Relaxed structures from a DFT study of the etch step (*Si)SiCl3 + Cl(g) → *Si• + SiCl4(g) (Cl• breaking the last Si-Si back bond; once the site has reacted with 2 HCl) on Si(110), with one H on each top Si atom

They can include metastable forms and reference structures, such as a clean host or a free molecule. Learned potentials proposed many of the starting structures, and made any amorphous part.

A slab (Cl4H25Si60, net moment 1 μB), relaxed in r2SCAN+rVV10 with the first 24 atoms held:
89
Lattice="11.531 0 0 0 10.8715 0 0 0 27.5" pbc="T T F"
H 0 0.874 6
H 3.844 0.874 6
H 7.687 0.874 6
H 1.922 3.203 6
H 5.766 3.203 6
H 9.609 3.203 6
H 0 6.309 6
H 3.844 6.309 6
H 7.687 6.309 6
H 1.922 8.639 6
H 5.766 8.639 6
H 9.609 8.639 6
Si 0 0 7.214
Si 3.844 0 7.214
Si 7.687 0 7.214
Si 1.922 4.077 7.214
Si 5.766 4.077 7.214
Si 9.609 4.077 7.214
Si 0 5.436 7.214
Si 3.844 5.436 7.214
Si 7.687 5.436 7.214
Si 1.922 9.513 7.214
Si 5.766 9.513 7.214
Si 9.609 9.513 7.214
Si 0 1.386 9.102
Si 3.865 1.367 9.137
Si 7.666 1.367 9.137
Si 1.94 2.707 9.114
Si 9.591 2.707 9.114
Si 0 6.792 9.116
Si 3.857 6.775 9.138
Si 7.674 6.775 9.138
Si 1.935 8.149 9.119
Si 9.596 8.149 9.119
Si 5.766 8.152 9.124
Si 5.766 2.748 9.198
Si 0 0.037 11.004
Si 0 5.349 10.97
Si 3.86 5.388 11.049
Si 7.671 5.388 11.049
Si 5.766 9.547 11.025
Si 1.933 9.587 10.976
Si 9.598 9.587 10.976
Si 3.867 0.056 11.089
Si 7.664 0.056 11.089
Si 1.941 4.024 11.051
Si 9.59 4.024 11.051
Si 5.765 4.014 11.253
Si 0 6.802 12.762
Si 1.871 8.169 12.802
Si 9.659 8.169 12.802
Si 3.794 6.86 12.865
Si 7.737 6.86 12.865
Si 5.765 8.126 12.861
Si 0 1.328 12.963
Si 1.932 2.668 12.988
Si 9.599 2.668 12.988
Si 3.872 1.311 13.119
Si 7.659 1.311 13.119
Si 5.765 2.731 13.363
Si 0 5.563 14.698
Si 1.791 4.118 14.818
Si 9.74 4.118 14.818
Si 3.486 5.684 14.844
Si 8.045 5.684 14.844
Si 1.85 9.352 14.783
Si 9.681 9.352 14.783
Si 0 10.781 14.831
H 4.794 4.923 14.85
H 6.737 4.923 14.85
Si 3.751 10.664 14.943
Si 7.78 10.664 14.943
H 5.766 8.175 15.564
Si 5.765 9.661 15.679
Si 5.766 3.776 15.821
H 0 6.417 15.922
H 3.422 6.577 16.022
H 8.109 6.577 16.022
H 1.761 8.435 15.955
H 9.77 8.435 15.955
H 0 0.737 16.074
H 1.581 3.401 16.1
H 9.95 3.402 16.1
H 3.326 0.525 16.157
H 8.204 0.525 16.157
Cl 4.171 2.747 16.645
Cl 7.36 2.747 16.645
Cl 5.766 5.366 17.255
Cl 5.765 9.98 17.739

A slab (H25Si59, net moment 1 μB), relaxed in r2SCAN+rVV10 with the first 24 atoms held:
84
Lattice="11.531 0 0 0 10.8715 0 0 0 27.5" pbc="T T F"
H 0 0.874 6
H 3.844 0.874 6
H 7.687 0.874 6
H 1.922 3.203 6
H 5.766 3.203 6
H 9.609 3.203 6
H 0 6.309 6
H 3.844 6.309 6
H 7.687 6.309 6
H 1.922 8.639 6
H 5.766 8.639 6
H 9.609 8.639 6
Si 0 0 7.214
Si 3.844 0 7.214
Si 7.687 0 7.214
Si 1.922 4.077 7.214
Si 5.766 4.077 7.214
Si 9.609 4.077 7.214
Si 0 5.436 7.214
Si 3.844 5.436 7.214
Si 7.687 5.436 7.214
Si 1.922 9.513 7.214
Si 5.766 9.513 7.214
Si 9.609 9.513 7.214
Si 0 1.361 9.125
Si 3.846 1.359 9.132
Si 7.685 1.359 9.132
Si 1.923 2.717 9.127
Si 5.766 2.721 9.128
Si 9.607 2.717 9.127
Si 0 6.793 9.125
Si 3.845 6.793 9.133
Si 7.686 6.793 9.134
Si 1.922 8.149 9.125
Si 9.609 8.149 9.124
Si 5.765 8.154 9.132
Si 1.922 4.078 11.043
Si 5.765 4.085 11.048
Si 9.609 4.078 11.044
Si 0 5.437 11.044
Si 1.919 9.509 11.039
Si 9.612 9.51 11.038
Si 0 10.868 11.037
Si 3.842 10.865 11.048
Si 7.689 10.865 11.048
Si 3.841 5.437 11.057
Si 7.689 5.437 11.06
Si 5.765 9.507 11.058
Si 5.767 2.656 12.888
Si 0 1.358 12.951
Si 3.836 1.353 12.974
Si 7.695 1.352 12.974
Si 1.92 2.714 12.955
Si 9.61 2.715 12.957
Si -0.001 6.799 12.96
Si 3.84 6.791 12.981
Si 7.691 6.793 12.984
Si 5.765 8.147 12.983
Si 1.922 8.158 12.961
Si 9.61 8.161 12.961
Si 0.001 0.005 14.865
Si 1.882 4.064 14.867
Si 9.643 4.065 14.87
Si 11.529 5.42 14.858
Si 1.915 9.527 14.874
Si 5.766 9.52 14.889
Si 9.618 9.529 14.874
Si 3.842 10.861 14.886
Si 7.689 10.86 14.887
Si 3.67 5.539 14.962
Si 7.879 5.568 14.981
H 4.889 4.761 15.261
H 6.647 4.838 15.343
H 0.002 0.881 16.076
H 3.843 0.868 16.095
H 7.688 0.869 16.095
H 1.867 3.199 16.086
H 9.661 3.201 16.089
H 11.53 6.282 16.08
H 3.446 6.496 16.084
H 8.165 6.544 16.072
H 5.766 8.645 16.101
H 1.894 8.66 16.09
H 9.643 8.664 16.091

A slab (H25Si59, net moment 1 μB), relaxed in r2SCAN+rVV10 with the first 24 atoms held:
84
Lattice="11.531 0 0 0 10.8715 0 0 0 27.5" pbc="T T F"
H 0 0.874 6
H 3.844 0.874 6
H 7.687 0.874 6
H 1.922 3.203 6
H 5.766 3.203 6
H 9.609 3.203 6
H 0 6.31 6
H 3.844 6.31 6
H 7.687 6.31 6
H 1.922 8.639 6
H 5.766 8.639 6
H 9.609 8.639 6
Si 0 0 7.214
Si 3.844 0 7.214
Si 7.687 0 7.214
Si 1.922 4.077 7.214
Si 5.766 4.077 7.214
Si 9.609 4.077 7.214
Si 0 5.436 7.214
Si 3.844 5.436 7.214
Si 7.687 5.436 7.214
Si 1.922 9.513 7.214
Si 5.766 9.513 7.214
Si 9.609 9.513 7.214
Si 0 1.361 9.127
Si 3.845 1.36 9.132
Si 7.686 1.359 9.131
Si 1.922 2.718 9.127
Si 5.765 2.72 9.128
Si 9.608 2.718 9.129
Si 0 6.793 9.126
Si 3.845 6.796 9.127
Si 7.686 6.792 9.137
Si 9.61 8.148 9.124
Si 1.922 8.152 9.126
Si 5.766 8.154 9.131
Si 1.922 4.079 11.044
Si 5.765 4.084 11.05
Si 9.608 4.078 11.049
Si -0.001 5.437 11.047
Si 3.841 5.439 11.046
Si 1.919 9.51 11.044
Si 9.615 9.507 11.04
Si -0.001 10.87 11.041
Si 3.842 10.868 11.049
Si 7.693 10.861 11.042
Si 7.689 5.436 11.066
Si 5.765 9.51 11.054
Si 5.778 2.65 12.888
Si 7.702 1.342 12.968
Si 0 1.36 12.957
Si 3.838 1.358 12.975
Si 1.916 2.718 12.959
Si 9.607 2.717 12.965
Si 3.837 6.799 12.965
Si 7.686 6.795 12.99
Si 11.526 6.797 12.965
Si 1.917 8.157 12.967
Si 5.765 8.152 12.978
Si 9.607 8.161 12.965
H 4.919 4.375 14.622
Si 3.817 5.366 14.819
Si 0.008 0.004 14.871
Si 1.886 4.073 14.874
Si 9.621 4.07 14.881
Si 11.523 5.424 14.868
Si 1.922 9.524 14.878
Si 5.767 9.521 14.886
Si 9.623 9.532 14.877
Si 3.846 10.863 14.884
Si 7.692 10.859 14.885
Si 7.889 5.627 15.023
H 6.629 5.025 15.514
H 8.31 6.634 16.04
H 0.008 0.88 16.082
H 3.845 0.869 16.095
H 7.687 0.874 16.089
H 1.886 3.202 16.089
H 9.646 3.204 16.099
H 4.046 6.111 16.09
H 11.515 6.291 16.086
H 1.917 8.645 16.088
H 5.765 8.644 16.097
H 9.652 8.675 16.1

A slab (H25Si59, net moment 1 μB), relaxed in r2SCAN+rVV10 with the first 24 atoms held:
84
Lattice="11.531 0 0 0 10.8715 0 0 0 27.5" pbc="T T F"
H 0 0.874 6
H 3.844 0.874 6
H 7.687 0.874 6
H 1.922 3.203 6
H 5.766 3.203 6
H 9.609 3.203 6
H 0 6.309 6
H 3.844 6.309 6
H 7.687 6.309 6
H 1.922 8.639 6
H 5.766 8.639 6
H 9.609 8.639 6
Si 0 0 7.214
Si 3.844 0 7.214
Si 7.687 0 7.214
Si 1.922 4.077 7.214
Si 5.766 4.077 7.214
Si 9.609 4.077 7.214
Si 0 5.436 7.214
Si 3.844 5.436 7.214
Si 7.687 5.436 7.214
Si 1.922 9.513 7.214
Si 5.766 9.513 7.214
Si 9.609 9.513 7.214
Si 0.001 1.361 9.126
Si 3.845 1.36 9.13
Si 7.686 1.36 9.131
Si 1.923 2.718 9.129
Si 5.766 2.721 9.128
Si 9.608 2.718 9.127
Si -0.001 6.792 9.126
Si 3.845 6.792 9.137
Si 7.686 6.795 9.126
Si 1.921 8.147 9.124
Si 5.764 8.154 9.131
Si 9.61 8.151 9.126
Si 1.922 4.078 11.048
Si 9.609 4.08 11.044
Si 0.001 5.437 11.046
Si 7.689 5.44 11.046
Si 1.916 9.506 11.038
Si 9.611 9.511 11.042
Si 0.001 10.87 11.04
Si 3.837 10.862 11.042
Si 7.69 10.869 11.05
Si 5.766 4.082 11.051
Si 3.843 5.436 11.066
Si 5.765 9.512 11.054
Si 5.751 2.655 12.896
Si 3.83 1.344 12.967
Si 0 1.361 12.956
Si 7.69 1.361 12.973
Si 1.924 2.718 12.965
Si 9.614 2.719 12.96
Si 0.004 6.798 12.964
Si 3.846 6.794 12.99
Si 7.695 6.802 12.963
Si 1.924 8.161 12.965
Si 5.766 8.153 12.977
Si 9.615 8.16 12.965
H 6.613 4.363 14.58
Si 7.706 5.361 14.811
Si 11.524 0.005 14.87
Si 1.908 4.071 14.881
Si 9.642 4.076 14.874
Si 0.006 5.425 14.869
Si 1.909 9.533 14.876
Si 5.764 9.522 14.885
Si 9.609 9.526 14.876
Si 3.839 10.861 14.884
Si 7.685 10.866 14.883
Si 3.645 5.624 15.023
H 4.903 5.016 15.51
H 3.23 6.631 16.042
H 3.845 0.874 16.089
H 7.686 0.871 16.094
H 11.525 0.881 16.081
H 1.884 3.205 16.098
H 9.641 3.204 16.088
H 7.452 6.09 16.086
H 0.016 6.294 16.086
H 5.768 8.646 16.096
H 9.614 8.646 16.085
H 1.88 8.676 16.098
